intermetallic Pd2Pt7AuAg (Cm, monoclinic), (010) plane strained biaxially by -0.5% by EAM (force field) → total energy per atom referenced to zero strain 0.480 meV atom⁻¹, avg. in-plane stress (+ = tension) -1.032 GPa
V2Ag3LiK2O8 (P-4, tetragonal), (001) plane strained biaxially by +2% by PET-OMat-S+D3(BJ) (machine-learned potential) → total energy per atom referenced to zero strain 2.121 meV atom⁻¹, avg. in-plane stress (+ = tension) 1.255 GPa
D019 SnTi3, +1.5% strain applied along the [0001] axis by DFT-r2SCAN → total energy per atom referenced to zero strain 2.049 meV atom⁻¹, uniaxial tensile stress (negative in compression) 2.914 GPa
intermetallic VRh (Cmmm, orthorhombic), (001) plane strained biaxially by -1% by PET-OMat-S (machine-learned potential) → total energy per atom referenced to zero strain 3.322 meV atom⁻¹, avg. in-plane stress (+ = tension) -3.937 GPa